Computed values

| compound | system | theory | remark | m*h,opt [m₀] | ħω_p [eV] |
|---|---|---|---|---|---|
| crystalline GaAs (F-43m) containing 6.25 Ca_Ga impurities per hundred Ga sites (1.4×10²¹ cm⁻³) | neutral dopants in a periodic supercell, undoped r2SCAN lattice parameters, without SOC | TASK on r2SCAN geometries | the same calculation in HSE06 missed its lab check; the mass is rough, as the band is strongly mixed | 0.690 | 1.66 |
| InAlP2 (P-4m2) with Cd on 6.25% of the Al sites (6.8×10²⁰ cm⁻³) | ordered alloy, periodic array of neutral dopants, at the undoped r2SCAN lattice, no spin-orbit coupling | LAK on r2SCAN geometries | the same calculation in HSE06 missed its lab check; the mass is rough, as the band is strongly mixed | 0.773 | 1.10 |
| diamond (Fd-3m) with 3.12% of the C atoms replaced by B (5.5×10²¹ cm⁻³) | neutral dopants in a periodic supercell, undoped r2SCAN lattice parameters, without SOC | DFT (r2SCAN) | the same calculation in HSE06 missed its lab check | 0.567 | 3.67 |
| AlP (F-43m) with Cd on 3.12% of the Al sites (7.6×10²⁰ cm⁻³) | periodic array of neutral dopants, at the undoped r2SCAN lattice, no spin-orbit coupling | HSE06 on r2SCAN geometries | this method missed its lab check; the mass is rough, as the band is strongly mixed | 0.646 | 1.27 |
| Mg-doped AlSb (F-43m, 5.4×10²⁰ cm⁻³, 3.12% of Al sites substituted) | neutral dopant repeated periodically, cell clamped at the dopant-free r2SCAN+rVV10 lattice, SO coupling ignored | DFT (r2SCAN) | the same calculation in HSE06 missed its lab check | 0.434 | 1.30 |
| Si3Ge (P-4m2) with B on 1.04% of the Si sites (3.8×10²⁰ cm⁻³) | ordered alloy, periodic array of neutral dopants, site beside 4 Si, at the undoped r2SCAN lattice, site symmetry -42m, no spin-orbit coupling | LAK on r2SCAN geometries | the same calculation in HSE06 missed its lab check; another form is close in energy, and other methods may prefer it | 0.342 | 1.23 |
| P-4m2 InAlP2 with 6.8×10²⁰ Be atoms/cm³ occupying 6.25% of the In positions | ordered alloy, periodically repeated neutral dopants, lattice constants fixed at the undoped r2SCAN values, no SOC | TASK on r2SCAN geometries | the same calculation in HSE06 missed its lab check | 0.653 | 1.20 |